r2SCAN+rVV10 run on SnBa₃P₃(010) in P2₁/c, outermost layer Ba, subsurface P finished: surface formation energy = 0.7 J/m²
r2SCAN+U run on CrAlSbO₆(100) in P4₂nm, outermost layer 3 O, subsurface AlCrSb finished: height of occupied surface states above the valence-band maximum (VBM) = 0.45 eV, half the trace of the surface stress tensor (tensile positive) = 1.6 N/m
DFT-r2SCAN run on Ga₂Y(101̄1) in P6/mmm, outermost layer Ga, subsurface Y finished: work function Φ = 4.1 eV
DFT-r2SCAN run on ordered zinc-blende In₀.₅Ga₀.₅As in P4̄m2, interstitial sulfur (Sᵢ) diffusion, neutral charge state finished: ΔEm for migration in the (0 0 1) plane = 0.88 eV, upper bound to the energy barrier for migration in three dimensions = 1.51 eV
r2SCAN+rVV10 with HSE06 band edges run on ordered W₀.₅Mo₀.₅S₂ in P6̄m2, Sᵢ center, at the defect's most favorable μ limit (remark: further charges may be stable) finished: formation energy for EF in the middle of the band gap = 3.31 eV
DFT-r2SCAN run on BaZnSn in P63/mmc, (10-12) surface, ending in ZnSn over 2 Ba finished: perpendicular relaxation of the outermost zinc atoms away from the slab's central plane = -0.39 Å, perpendicular relaxation of the outermost tin atoms away from the slab's central plane = -0.12 Å
DFT-r2SCAN run on Mg₃Ba₂Si₄(010) in C2/m, outermost layer Mg3Ba2Si4, subsurface Mg3Ba2Si4 finished: work function Φ = 3.3 eV
DFT-r2SCAN run on Ag₄Mg₆Ba in P6̄m2 finished: volume per atom = 23 Å³ per atom
r2SCAN+rVV10 run on Ca₂SiSe₄(100) in Pnma, outermost layer Ca, subsurface 2 Se finished: depth of empty surface states below the conduction band minimum = 0.34 eV, half the trace of the surface stress tensor (tensile positive) = 0.0 N/m
r2SCAN with HSE06 band edges run on GaInO₃ in R3̄, Mg(Ga) center (remark: further charges may be stable) finished: ε(1-/0) − Ev = 0.97 eV, Ec − ε(1-/0) = 2.44 eV
r2SCAN+U run on TlCrO3 in Pnma, (010) surface, ending in O over Cr finished: work function Φ = 5.6 eV
DFT-HSE06 run on cubic perovskite TiSrO₃, F(O) center (remark: further charges may be stable; The perfect crystal gains by a distortion that a defect or a carrier set off in another calculation, so it is probably unstable at 0 K, and these numbers are for the undistorted form) finished: ε(0/1+) − Ev = 3.34 eV, Ec − ε(0/1+) = 0.00 eV
DFT-HSE06 run on zinc-blende GaAs in F-43m, As on Ga's site next to Te on As's site finished: Eb (energy cost of separating the pair) for As(Ga)[0] + Te(As)[1+] -> (As(Ga)–Te(As))[1+] = 0.48 eV, Eb (energy cost of separating the pair) for As(Ga)[0] + Te(As)[1+] + e⁻ -> (As(Ga)–Te(As))[0] = 0.49 eV
r2SCAN with HSE06 band edges run on In6S7 in P21/m, Se on S's site, site 2e at 0.24 0.25 0.23, in the growth that favours it most (remark: further charges may be stable) finished: formation energy (charge 0, Fermi level at VBM) = 0.05 eV
DFT-r2SCAN run on ErCo3Si2 in Imma, neutral Er vacancy, Er-rich finished: energy of formation with atoms fixed at their unrelaxed positions = 5.41 eV, change in net magnetisation with 4f moments omitted = 0.0 μ_B
DFT-r2SCAN run on γ-MoC in P-6m2, (10-10) surface, ending in Mo over C finished: work function Φ = 5.0 eV [experiment: MoC (phase not stated): work function 3.8 eV]